PW91 gives the As3 Ga1 In2(100) surface in I-4m2 (4.2 Å thick film) an electron affinity of 3.93 eV.

DFT-PBEsol predicts that a nanosheet of MgI2 (magnesium iodide) has an electron affinity of 2.74 eV.

RPBE predicts that the (100) surface of GeSiO4 in P21 (4.4 Å film) has an electron affinity of 3.53 eV.

DFT (LDA) gives a (110) slab of SiO2 (silica) (~12 Å thick, outermost O replaced by S) an electron affinity of 4.27 eV.

HSE06@PBE gives the (11-20) surface of In2AlP2As in P3m1 (4.2 Å film) an electron affinity of 3.33 eV.

DFT-HSE06 gives a (110) slab of BN (boron nitride) (slab thickness of about 8 Å) an electron affinity of 3.65 eV.

DFT (LDA) predicts that a sheet of BiTeCl in P63mc (2 layers) (remark: doubtful) has an electron affinity of 6.06 eV.

DFT (LDA) gives a nanosheet of Bi1 Sb1 Te3 in Cm (number of layers: 2) (remark: doubtful) an electron affinity of 4.14 eV.

DFT-PBEsol predicts that a sheet of WSe2 has an electron affinity of 3.46 eV.

HSE03 gives a nanosheet of S2 Se1 Te1 Zr2 an electron affinity of 5.00 eV.

DFT-PBE gives a nanosheet of PbO (lead(II) oxide) in Pmn21 (1 layer thick) an electron affinity of 2.29 eV.

DFT-PBE gives the Ga3 P1 Sb2(010) surface in Imm2 (6.3 Å thick film) an electron affinity of 4.72 eV.

DFT-PBE gives the (010) surface of TlTaS3 in Pnma (7.1 Å film) an electron affinity of 3.94 eV.

DFT-PBEsol predicts that a nanosheet of Bi1 Br4 O4 Sb3 (remark: doubtful) has an electron affinity of 4.81 eV.

DFT-PBEsol predicts that the PbCl2-type thorium disulfide(001) surface in Pnma (17.1 Å thick film) has an electron affinity of 3.82 eV.

DFT-PBE predicts that the C2 Cs2 Pt1(11-20) surface in P-3m1 (8.6 Å thick film) has an electron affinity of 1.63 eV.